ordered Cd0.8Zn0.2S0.8Se0.2 [R3m]
functional: HSE
calculated band gap: 2.13 eV

TaRhNi4 [F-43m]
functional: HSE
lowest optical phonon at the zone centre (negative if imaginary): 129.7 cm⁻¹

ordered MgAl0.5In1.5O4 [R-3m]
functional: MACE-MPA-0 (machine-learned potential)
lowest optical phonon at the zone centre (negative if imaginary): 80.26 cm⁻¹

VNb [Fd-3m]
functional: AM05
lowest optical phonon at the zone centre (negative if imaginary): 187.3 cm⁻¹

CsRbHCl [R3m]
functional: LC-ωPBE
remark: without LO-TO splitting
top optical phonon: 558 cm⁻¹

BaCaSb [P4/nmm]
functional: HSE12s+SOC
calculated band gap: 0.00 eV

TiCo5 [P-62m]
functional: AM05
remark: doubtful
density of states within about 0.2 eV of the Fermi level: 1.147 states/eV per atom
spin polarisation near the Fermi level: -46.09 %
largest spin moment on one atom: 1.190 μB

K2SnNbO6 [Fm-3m]
functional: MACE-MPA-0 (machine-learned potential)
lowest optical phonon at the zone centre (negative if imaginary): 125.1 cm⁻¹